Simulation summary

Formula  Space group  Case  Method  Remark  Result
FeIr₂Rh  Pmm2  neutral missing iridium atom (VIr) (next to 4 Fe, 6 Ir and 2 Rh), 32 atoms per supercell  DFT (PBEsol)  not the ground state  average DOS within approximately ±0.4 eV of the Fermi level 1.164 states/eV per atom; spin polarization near the Fermi level -5.15 %; net μ_spin per cell 19.65 μ_B; highest spin moment of any atom 2.605 μ_B
Pt₄Cu₃Al₃  P1  neutral missing platinum atom (VPt) (next to 3 Al, 5 Cu and 3 Pt), 30 atoms per supercell  DFT (PBEsol)  -  average DOS within approximately ±0.4 eV of the Fermi level 0.394 states/eV per atom
Ir2Ga9  Pc  Ge substituting for Ga (site 4 of 9), 1 in 36  vdW-DF-cx  -  average DOS within approximately ±0.4 eV of the Fermi level 0.230 states/eV per atom
ordered Sn₀.₅Ge₀.₅  R3m  neutral missing germanium atom (VGe) (site 1 of 7), 42 atoms per supercell  rev-vdW-DF2  -  average DOS within approximately ±0.4 eV of the Fermi level 0.220 states/eV per atom
Sr₂Pt₄Zn₃In  P4̄m2  -  HISS  -  average DOS within approximately ±0.4 eV of the Fermi level 0.268 states/eV per atom
Sr2PdGe2  C2/m  neutral Sr vacancy (11-fold site), 30-atom cell  r2SCAN meta-GGA  -  average DOS within approximately ±0.4 eV of the Fermi level 0.491 states/eV per atom
K₂WCl₄Br₂  I4/m  neutral copper interstitial (Cuᵢ), 36 atoms per supercell  HSE06 hybrid DFT  doubtful: the cells may be in different spin or electronic states, so their differences needn't come from the stated change  average DOS within approximately ±0.4 eV of the Fermi level 0.115 states/eV per atom
Ag₄Al₇  P1  neutral missing silver atom (VAg) (site 4 of 4), 33 atoms per supercell  DFT (PBEsol)  -  average DOS within approximately ±0.4 eV of the Fermi level 0.334 states/eV per atom
C15 TaV₂  -  tantalum-site bismuth (Bi_Ta), Bi doping level: 25%  r2SCAN meta-GGA  -  average DOS within approximately ±0.4 eV of the Fermi level 1.012 states/eV per atom
Ti₂GaN  P6₃/mmc  gallium-site tungsten (WGa), 1 in every 8 substituted  optPBE-vdW  -  average DOS within approximately ±0.4 eV of the Fermi level 0.484 states/eV per atom
C49 TiSi₂  Cmcm  -  HSE06 hybrid DFT  -  average DOS within approximately ±0.4 eV of the Fermi level 0.213 states/eV per atom
Pd₂SnP  Pnma  phosphorus-site sulfur (SP), 1 in every 8 substituted  DFT (PBEsol)  -  average DOS within approximately ±0.4 eV of the Fermi level 0.322 states/eV per atom
Ti₅V₂C₃  R3̄m  carbon-site boron (B_C) (site 1 of 2), 1 in every 12 substituted  BEEF-vdW  doubtful: the cells may differ in a second way, such as a distortion that only some of them made, so their differences needn't come from the stated change  average DOS within approximately ±0.4 eV of the Fermi level 0.859 states/eV per atom
LaYAgZn  F4̄3m  silver-site nickel (NiAg), 1 in every 8 substituted  HSE06 hybrid DFT  -  average DOS within approximately ±0.4 eV of the Fermi level 0.707 states/eV per atom
Sr₂AgCu₃Sb₄  P4̄m2  -  v2-sregTM  -  average DOS within approximately ±0.4 eV of the Fermi level 0.305 states/eV per atom
Ta₃InB₂  P6₃/mmc  -  r²SCAN+rVV10  -  average DOS within approximately ±0.4 eV of the Fermi level 0.277 states/eV per atom
Nb₅Au  P2/m  -  DFT (PBEsol)  -  average DOS within approximately ±0.4 eV of the Fermi level 0.915 states/eV per atom
Nb₂Mo₃S₇Se₃  -  neutral missing sulfur atom (VS) (site 6 of 7) in a sheet, 30 atoms per supercell  DFT (PBEsol)  -  average DOS within approximately ±0.4 eV of the Fermi level 0.445 states/eV per atom
HfOsP  P31m  neutral missing osmium atom (VOs), 27 atoms per supercell  MS2  -  average DOS within approximately ±0.4 eV of the Fermi level 0.411 states/eV per atom
NbAu2  P6/mmm  Zn substituting for Au, 1 in 18  HSE06 hybrid DFT  -  average DOS within approximately ±0.4 eV of the Fermi level 0.300 states/eV per atom
Hf₃TaRu₄  P4/mmm  hafnium-site zirconium (ZrHf) (site 2 of 2), 1 in every 12 substituted  r2SCAN meta-GGA  -  average DOS within approximately ±0.4 eV of the Fermi level 0.571 states/eV per atom
cubic Laves phase TaCr₂  -  chromium-site manganese (MnCr), 1 in every 16 substituted  HISS+SOC  -  average DOS within approximately ±0.4 eV of the Fermi level 0.541 states/eV per atom
Hf2CrIn  P4/mmm  neutral O interstitial, 32-atom cell  DFT (PBEsol)  -  average DOS within approximately ±0.4 eV of the Fermi level 0.699 states/eV per atom
La₃YGa₄  P4/mmm  -  r²SCAN+SOC  -  average DOS within approximately ±0.4 eV of the Fermi level 0.545 states/eV per atom